Calculated properties

LAK ΔSCF on r2SCAN geometries run on a-InGaZnO4 (low density, 4.75 g/cc), Ga atom (neighbours O at 1.81, 1.82 and 1.92 Å; H at 1.65 Å; nearest metal In at 3.14 Å; 1.65 Å from the defect) at an O vacancy holding one H (charge +1; as H on metal; the missing O was bonded to 2 In and 1 Ga; nearest metals Ga at 1.7 Å, In at 2.0 Å, In at 2.4 Å, Ga at 3.3 Å and Zn at 3.8 Å) (remark: not checked against measurements; a learned potential made the glass; without the cell's charged background, about 0.2 eV higher per unit of positive charge) finished: Ga 2p binding energy relative to the average for gallium in the defect-free film = 0.44 eV
LAK ΔSCF on r2SCAN geometries run on amorphous phase of In-Ga-Zn-O with 1:2:1 cation stoichiometry, Ga atom (neighbours O at 1.79, 1.87, 1.89 and 2.01 Å; nearest metal Zn at 2.77 Å; 2.5 Å from the defect) at an O vacancy (charge +2; the missing O was bonded to 3 Ga; nearest metals Ga at 2.5 Å, Ga at 2.7 Å, Ga at 3.3 Å, Zn at 3.3 Å and Zn at 3.4 Å) (remark: not checked against measurements; a learned potential made the glass; includes a lasting rearrangement of the glass; without the cell's charged background, about 0.2 eV higher per unit of positive charge) finished: Ga 2p binding energy relative to the average for gallium in the defect-free film = 0.97 eV
PBEsol ΔSCF on r2SCAN geometries run on zinc-blende GaAs, As-on-Ga antisite adjacent to interstitial H, charge -1, atom: Ga with 4 As at 2.41 to 2.48 Å, 4.5 Å from the defect (remark: such values missed their lab check, which had only other elements; one k-point can split like atoms by about 0.3 eV) finished: Ga 2p binding energy shift with respect to the pristine bulk = -0.33 eV
HSE06 ΔSCF run on Al0.25Ga0.75N/GaN(0001) with the Al0.25Ga0.75N coherently strained to the substrate, Ga atom (bonded to 3 N at 1.86 to 1.87 Å; 2.4 Å from the defect's centre; 1.7 Å into the GaN from the interface at the N face (000-1) of GaN) at an N vacancy (charge +3; 0.9 Å into the GaN from the interface at the N face (000-1) of GaN) in a stack (remark: atoms' shifts narrowly missed their lab check; one small model of the interface; the alloy is an ordered stand-in) finished: ΔEB(Ga 2p) relative to the same atom in the defect-free system = 1.92 eV
HSE06 ΔSCF on r2SCAN geometries run on am-Ga2O3, Ga atom (neighbours O at 1.87, 2.01, 2.04 and 2.05 Å; H at 1.52 Å; nearest metal Ga at 3.10 Å; 1.52 Å from the defect) at an O vacancy holding two H (charge 0; as two H on metals; the missing O was bonded to 3 Ga; nearest metals Ga at 1.8 Å, Ga at 1.8 Å, Ga at 2.5 Å, Ga at 3.1 Å and Ga at 3.5 Å) (remark: not checked against measurements; a learned potential made the glass) finished: Ga 2p binding energy relative to the average for gallium in the defect-free film = -0.47 eV
HSE06 ΔSCF on r2SCAN geometries run on amorphous phase of In-Ga-Zn-O with 1:3:2 cation stoichiometry, Ga atom (neighbours O at 1.80, 1.83 and 1.90 Å; H at 1.72 Å; nearest metal Ga at 3.16 Å; 1.72 Å from the defect) at an O vacancy holding one H (charge +1; as H on metal; the missing O was bonded to 2 Ga and 1 Zn; nearest metals Ga at 1.9 Å, Zn at 1.9 Å, Ga at 2.4 Å, Ga at 3.7 Å and Zn at 3.9 Å) (remark: not checked against measurements; a learned potential made the glass; without the cell's charged background, about 0.2 eV higher per unit of positive charge) finished: Ga 2p binding energy relative to the average for gallium in the defect-free film = 0.18 eV
HSE06 ΔSCF on r2SCAN geometries run on amorphous phase of In-Ga-Zn-O with 4:2:3 cation stoichiometry, nearest metal to an H on metal at an O vacancy holding one H (charge +1) (remark: not checked against measurements; a learned potential made the glass; without the cell's charged background, about 0.2 eV higher per unit of positive charge; some sites include a lasting rearrangement of the glass) finished: average Ga 2p binding energy shift for 7 sites occupied by Ga, with respect to the Ga average in the defect-free film = 0.30 eV, minimum Ga 2p core-level binding-energy shift over 7 Ga sites (relative to the Ga mean in the defect-free film) = 0.18 eV, Ga 2p BE shift vs. the defect-free film's Ga mean (highest of 7 sites occupied by Ga) = 0.56 eV, average Zn 2p binding energy shift for 4 sites occupied by Zn, with respect to the Zn average in the defect-free film = 0.39 eV, minimum Zn 2p core-level binding-energy shift over 4 Zn sites (relative to the Zn mean in the defect-free film) = 0.33 eV, Zn 2p BE shift vs. the defect-free film's Zn mean (highest of 4 sites occupied by Zn) = 0.46 eV
PBEsol ΔSCF on HSE06 geometries run on slab of GaN with SiO2-covered polar faces, Ga atom (bonded to 3 O at 1.80 to 1.83 Å and 1 N at 1.98 Å; 1.2 Å into the amorphous SiO2 from the interface at the N face (000-1) of GaN) in a stack (remark: atoms' shifts narrowly missed their lab check; one small model of the interface; includes this model's interface dipole) finished: Ga 2p core-level shift with respect to the mean binding energy in the GaN interior = 0.21 eV, initial-state (IS) term of the Ga 2p core-level shift (CLS) with the mean line inside the GaN set to zero = -0.67 eV, final-state contribution to the Ga 2p core-level shift relative to the mean line inside the GaN = 0.88 eV
LAK ΔSCF on r2SCAN geometries run on amorphous In-Ga oxide (In:Ga = 3:1), nearest metal to an H on metal at an O vacancy holding one H (charge +1) (remark: not checked against measurements; a learned potential made the glass; without the cell's charged background, about 0.2 eV higher per unit of positive charge) finished: average Ga 2p binding energy shift for 7 sites occupied by Ga, with respect to the Ga average in the defect-free film = 0.24 eV, minimum Ga 2p core-level binding-energy shift over 7 Ga sites (relative to the Ga mean in the defect-free film) = -0.13 eV, Ga 2p BE shift vs. the defect-free film's Ga mean (highest of 7 sites occupied by Ga) = 0.48 eV
r2SCAN ΔSCF run on amorphous Ga-Zn oxide (Ga:Zn = 1:5), Ga atom (neighbours O at 1.82, 1.84 and 1.88 Å; H at 1.64 Å; nearest metal Zn at 2.97 Å; 1.64 Å from the defect) at an O vacancy holding one H (charge +1; as H on metal; the missing O was bonded to 1 Ga and 2 Zn; nearest metals Ga at 1.9 Å, Zn at 2.0 Å, Zn at 2.6 Å, Zn at 2.8 Å and Zn at 2.9 Å) (remark: not checked against measurements; a learned potential made the glass; includes a lasting rearrangement of the glass; without the cell's charged background, about 0.2 eV higher per unit of positive charge) finished: Ga 2p binding energy relative to the average for gallium in the defect-free film = 0.25 eV
HSE06 ΔSCF on r2SCAN geometries run on amorphous phase of In-Ga-Zn-O with 3:2:1 cation stoichiometry, Ga atom (with a share of the trapped electrons; neighbours O at 1.87, 1.91 and 1.93 Å; nearest metal In at 2.68 Å; 1.56 Å from the defect) at an O vacancy holding one H (charge -1; as H on metal; the missing O was bonded to 3 In and 1 Ga; nearest metals Ga at 1.6 Å, In at 1.7 Å, In at 2.3 Å, In at 2.5 Å and Ga at 3.7 Å) (remark: not checked against measurements; a learned potential made the glass; it may ionize in a larger cell; metals trap two of the electrons, and in HSE06 such forms are almost never as stable as charge +1; without the cell's charged background, about 0.2 eV higher per unit of positive charge) finished: Ga 2p binding energy relative to the average for gallium in the defect-free film = -0.95 eV